Computed values

Compound, Space group, Case, Functional, Remark, Result
HfSiO4, I41/amd, "La on Hf's site next to Ti on Hf's site, charge +1, spin 1, about C1 symmetry, nucleus: Hf with 8 O at 2.04 to 2.29 Å, 8.56 Å from the atom with the most spin", DFT-HSE06, the isotropic part lacks core polarization, principal ¹⁷⁷Hf hyperfine value (smallest in size) -8.46 MHz; principal ¹⁷⁷Hf hyperfine value (middle in size) -8.95 MHz; principal ¹⁷⁷Hf hyperfine value (largest in size) -9.61 MHz
amorphous-phase La2Si2O7, -, "reaction La-O + H2S → La-SH + H-O of one molecule with one La-O bond, bond with the minimum transition-state energy among those sampled", r2SCAN+rVV10, "barely checked against measurements; a learned potential made the glass; probably about 0.2 eV too low, to judge by coupled cluster on molecules; the search is unsure in glasses with a metal; the molecule may have easier ways to react; the attacked bond doesn't fully break", activation barrier (from the molecule's lowest state beside the bond) 0.18 eV
beta-Ga2O3, C2/m, "F on O's site next to Fe on Ga's site, in its lowest form at each charge", DD-r2SCAN, not checked against measurements, transition level above valence band (+1/0) 3.87 eV; pressure coefficient of the transition level's height above the valence band (+1/0) 15 meV/GPa; pressure coefficient of the transition level's depth below the conduction band (+1/0) 30 meV/GPa
hydrogenated amorphous silicon carbonitride (SiCN:H) with 21% H (modelled as Si46N32C26H28), -, "reaction Si-H + H2 → Si-H + H2 of one molecule with one Si-H bond, at one 1.46 Å bond picked as typical, with the attacked Si bonded to 1 H and 3 N, and the leaving H to 1 Si", r2SCAN+rVV10, not checked against measurements; the glass is a bond-switching model; this glass's gap and easiest reactions may be those of defects, energy of the molecule beside the bond before it reacts (relative to the free gas and the empty glass) 0.10 eV
bixbyite Sc2O3, -, "F-for-O substitution, net spin moment: 0 μB for charge +1, 1 μB for charge 0", HISS, this method missed its lab check, transition level above valence band (+1/0) 6.03 eV; transition level below conduction band (+1/0) 0.62 eV
the reaction Rh(EtCp)(cod)* → Rh(cyclo[CCH2CH2CHCHCH2CH2CH])(EtCp)* + H* on Rh(211) precovered with 1.1 (EtCp) per nm², -, "1.78 nm² cell, cod: 1,5-cyclooctadiene", r2SCAN+rVV10//rev-vdW-DF2, the same calculation in rev-vdW-DF2 missed its lab check on clean surfaces' barriers; DFT didn't follow the whole path; the slab's lower magnetic state isn't used, energy of the transition state relative to the gas-phase reactant -2.92 eV
"near-interface Ge dangling bond (back bonds: 2 Ge, 1 O) in Al2O3 on Ge(001)", -, "0.3 Å into the Ge from interface 2, the lower (001) face of Ge against Al2O3, total charge 0, reaction: Ge-H + HF → Ge-F + H2", RPBE, one path at one site in one model; the products have a lower arrangement; not checked against measurements, reverse barrier 0.56 eV
amorphous phase of In-Ga-Zn-O with 5:1:6 cation stoichiometry, -, "Zn atom (neighbours O at 1.99, 1.99, 2.12 and 2.41 Å; H at 1.69 Å; nearest metal In at 2.97 Å; 1.69 Å from the defect) at interstitial H (charge -1; as H on metal; nearest metals Zn at 1.7 Å, Zn at 1.9 Å, In at 2.3 Å, Zn at 2.5 Å and Zn at 3.1 Å)", r2SCAN ΔSCF, "not checked against measurements; a learned potential made the glass; usually not the lowest form at this charge; includes a lasting rearrangement of the glass; without the cell's charged background, about 0.2 eV higher per unit of positive charge", core-level Zn 2p binding-energy shift (relative to its element's mean in the defect-free film) 0.09 eV
the reaction SiBr2* → SiBr* + Br* on Mo/Si-terminated tetragonal MoSi2(110), -, -, r2SCAN+rVV10//rev-vdW-DF2, the same calculation in rev-vdW-DF2 missed its lab check, activation barrier from the adsorbed reactant 0.38 eV; energy of the transition state relative to the gas-phase reactant -2.83 eV
low-density non-crystalline InGaZnO4 (mass density 5.53 g/cm³), -, "In atom (neighbours O at 2.09, 2.12, 2.13, 2.16 and 2.26 Å; H at 2.34 Å; nearest metal Ga at 3.02 Å; 2.34 Å from the defect) at an O vacancy holding one H (charge 0; as H on metal; the missing O was bonded to 2 In, 1 Ga and 1 Zn; nearest metals Ga at 1.8 Å, In at 2.0 Å, In at 2.5 Å, Zn at 2.6 Å and In at 3.2 Å)", LAK on r2SCAN geometries, not checked against measurements; a learned potential made the glass; the isotropic part lacks core polarization; this form is never the stable one in HSE06, isotropic ¹¹⁵In hyperfine coupling 58.0 MHz; principal ¹¹⁵In hyperfine value (smallest in size) 53.3 MHz; principal ¹¹⁵In hyperfine value (middle in size) 53.6 MHz; principal ¹¹⁵In hyperfine value (largest in size) 67.1 MHz
amorphous Ga-Zn oxide (Ga:Zn = 2:1), -, "Zn atom (bonded to 4 O and 1 H; to 4 O without the defect; 1.76 Å from the defect) at interstitial H (charge -1; as H on metal; nearest metals Ga at 1.6 Å, Zn at 1.8 Å, Ga at 3.0 Å, Ga at 3.1 Å and Ga at 3.2 Å)", HSE06 on r2SCAN geometries, such values missed their lab check; a learned potential made the glass; usually not the lowest form at this charge; includes a lasting rearrangement of the glass, quadrupole coupling C_Q of ⁶⁷Zn 20.3 MHz
Os, P63/mmc, "freestanding 1.08-nm-thick (0001)-oriented thin film, decomposed using atomic-sphere projections, conduction along [11-20] at 300 K, film of 5 atomic planes", DFT-r2SCAN, -, share of the ballistic conductance (layer 4 from the top) 16.6 %; share of the ballistic conductance (layer 5 from the top) 25.1 %
"Sn(OH)3-OGa(OH)2(H2O) cluster (model of an In-, Ga-, Zn- or Sn-based oxide such as IGZO or ITO) undergoing Sn-O bond cleavage by H3PO4 in aqueous solution", -, "3 additional explicit H₂O, etchant at 1 mol L⁻¹, path starting with binding of the new group at the metal center", ωB97M-V/SMD//B3LYP-D4, "this method missed its lab check; the change with temperature is unreliable; a lower path may exist; the metal has fewer neighbors than in many solids, so may react far more easily than its film; the metal may hold too few waters; ωB97M-V's barriers on metals are below measured ones; forms with a further bridge, which can be much lower, were left out", "Gibbs energy barrier at 80 °C (largest rise from the reactants or any minimum reached first) 69.8 kJ/mol; log10 of the Eyring rate per bond in s⁻¹ (80 °C, 1 mol/L of etchant) 2.5; Gibbs energy barrier at 160 °C (largest rise from the reactants or any minimum reached first) 72.2 kJ/mol; log10 of the Eyring rate per bond in s⁻¹ (160 °C, 1 mol/L of etchant) 4.2"
α-cristobalite SiO2(101) with 4.9 single silanols per nm², -, "loss peak (mostly the O-H stretch of weakly hydrogen-bonded OH bonded to Si; the higher in wavenumber of 2 such) in the infrared difference spectrum (after less before, reacting groups only, field normal to the surface, 20 cm-1 line width) of the step O-H* + Hf(OMe)4 → O-Hf(OMe)3* + MeOH, 1.6 nm² cell", r2SCAN+rVV10, not checked against measurements; the product may have lower forms, "infrared intensity lost (per cell, as that of one line of the same height) 12 km/mol"
amorphous phase of In-Ga-Zn-O with 3:1:1 cation stoichiometry, -, "In atom (bonded to 5 O at 2.11 to 2.17 Å), sample 8, generated by quenching, no defect introduced", DFT-r2SCAN, "such values missed their lab check, which had only other elements; a learned potential made the glass; the sign means little, as η is near 1", quadrupole coupling C_Q of ¹¹⁵In -132 MHz; field-gradient asymmetry η 0.96
HfC, Fm-3m, "vacancy-mediated migration of Ca, replacing hafnium, with a hafnium-site vacancy as its partner", optB86b-vdW on r2SCAN geometries, not checked against measurements; an upper bound; a lower path may be missing; activation energies built on it missed their lab check, migration barrier (in all three dimensions) 5.01 eV; top of the highest hop in which the guest moves (above the lowest guest-vacancy pair) 4.18 eV
COH on Al/Ru-terminated RuAl(110), -, -, optB88-vdW//rev-vdW-DF2, the same calculation in rev-vdW-DF2 missed its lab check, "formation energy (against CH4(g), H2O(g) and H2(g)) 0.96 eV"
the product complex of the gas-phase ligand exchange RuCl4 + Al(C2H5)3 → Ru(C2H5)Cl3 + Al(C2H5)2Cl, -, singlet, ωB97X-D3(BJ), -, Al-Cl distance (bond that the reaction forms) 2.25 Å; Al-Cl Mayer bond order (bond that the reaction forms) 0.66
bare Cu(111), -, "surface Cu atom (bonded to 9 Cu, and to Ti of the adsorbate; level with the adsorbate-free surface's top heavy atom) beside intact adsorbed Ti(OMe)4, coverage 1.14 per nm²", r2SCAN ΔSCF on r2SCAN+rVV10 geometries, "its lab check passed, but had no case like this", "core-level Cu 2p3/2 binding energy (from the Fermi level, calibrated to one measured line) 932.62 eV; core-level Cu 2p3/2 binding-energy shift (relative to the substrate's own line) -0.19 eV; initial-state part of the Cu 2p3/2 shift (relative to the substrate's own line) -0.29 eV; final-state (screening) part of the Cu 2p3/2 shift (relative to the substrate's own line) 0.10 eV"
an antiparallel bilayer of CdBr2 sliding from AbC AcB to AbC BaC stacking, -, "sites lettered from the bottom, anions in capitals", HSE06-D3(BJ) on r2SCAN+rVV10 geometries, not checked against measurements, change in the electrostatic potential step (vacuum above minus below) 11.6 mV; switchable 2D polarization (half the magnitude of the change in the vertical dipole per area) 0.051 pC/m
"the aqueous conversion of [SiO2(C6H5O3)(OH)]²⁻ (tetrahedral, singlet, ligand bound by 1 phenolic O) to [Si(C6H5O3)(OH)5]²⁻ (octahedral, singlet, ligand bound by 1 phenolic O)", -, "balanced by liquid water; ligand, in any protonation state: maltolate", ωB97M-V/SMD//B3LYP-D4 with no outer waters, not checked against measurements, standard Gibbs energy change at 25 °C 23.4 kJ/mol
interstitial Sb in amorphous BN with sp²-hybridized bonding, -, Fermi level in the centre of the gap, DFT-r2SCAN, not checked against measurements; the glass is a bond-switching model; the guest binds to a flaw of the glass in some cells, most stable charge state 0.00 e
baddeleyite-type HfO2, -, "Si-for-Hf substitution adjacent to an O vacancy, on O bonded to 3 Hf at 2.08 Å on average, magnetization 1 μB per cell at charge -1 and 0 μB per cell at charge -2", DFT-HSE06, -, transition level above valence band (-1/-2) 5.22 eV; transition level below conduction band (-1/-2) 0.50 eV
Al(C2H5)Cl on aluminum-terminated D0₂₃-structured ZrAl3(110), -, -, r2SCAN+rVV10//rev-vdW-DF2, the same calculation in rev-vdW-DF2 missed its lab check, "formation energy (against Al(s), CH4(g), HCl(g) and H2(g)) -0.85 eV"